HfSi5C6 (No. 146)
functional: GFN1-xTB (tight binding)
remark: without LO-TO splitting
top zone-centre optical mode: 781 cm-1